Simulation summary

PBEsol on r2SCAN+rVV10 geometries predicts that a rutile cell of 16 TiO$_{2}$ formula units with 1 Ti replaced with Y and 1 H inserted interstitially (energetically most favorable arrangement found, stress-free (P1), referred to the ideal rutile cell with a ≤ b) (remark: not checked against measurements; the rutile cell can't hold a distortion that may lower it) has a ⟨Z*$_{aa}$⟩ of Ti of 5.96 e, a bb component of the Born effective charge tensor averaged over Ti sites of 6.04 e, a ⟨Z*$_{cc}$⟩ of Ti of 7.29 e, a ⟨Z*$_{aa}$⟩ of Y of 4.42 e, a bb component of the Born effective charge tensor averaged over Y sites of 4.50 e and a ⟨Z*$_{cc}$⟩ of Y of 4.84 e.